Computed values

## aqueous cleavage of the Si-H bond of SiH(CH3)2-H (a cluster model of hydrogen-rich SiC or SiCO) by F⁻, plus 3 explicit H2O, etchant conc. 1 M, proceeding associatively
ωB97M-V/SMD//B3LYP-D4 results
remark: this method missed its lab check; a structure keeps a stray imaginary mode
electronic energy of the first intermediate (adduct) relative to the separated reactants: 23.9 kJ mol⁻¹